Simulation summary

compound, symmetry, functional, ionization energy [eV]
Pb12Bi2Se15(0001) surface, #166, r2SCAN+rVV10, 5.50